Calculated properties

Mn2Ge in P-3m1 | DFT (r2SCAN) | maximum atomic magnetic moment μ_max: 3.68 μB | saturation magnetization: 0.00 T | magnitude of the spin polarisation P at the Fermi energy: 0.00 % | energy of the lowest non-ferromagnetic order relative to the ferromagnetic state: -146 meV per magnetic atom
Ru5Os4Ga3Al3Si9 in P-1 | hybrid DFT (HSE06) | computed band-gap energy: 0.78 eV
RbGaP2 in P21, temperature: 900, bands: hse06, carriers: holes, doping: 19 | AMSET without the carriers' screening of phonons (r2SCAN's bands fitted to HSE06's, with spin-orbit coupling) | S (AMSET, p = 10¹⁹ cm⁻³, T = 900 K): 588 μV K⁻¹ | p-type PF_max (AMSET, 900 K): 9.4 μW/(cm K²) | maximum p-type power factor along the best axis at 900 K from AMSET: 14.1 μW/(cm K²) | thermoelectric power factor (PF) anisotropy ratio, best/worst axis, with hole doping optimized for the best axis (AMSET, T = 900 K): 10.9 | ZT_max (p-type, T = 900 K, κ_ph assumed): 0.63
Li2La2Pr4Ga in I4/mmm | DFT (PBEsol) | theoretical density: 5.88 g/cm3 | energy relative to competing phases: 56 meV/atom | total density of states (TDOS) at E_F: 1.06 per eV per atom